First-principles data

In the lab, Bi4Pb7Se13 (C2/m) shows a band gap of 0.29 eV (monoclinic).
Q: What does DFT-HSE06 give for Bi4Pb7Se13 [#12]?
A: The calculated VBM–CBM gap is 0.95 eV.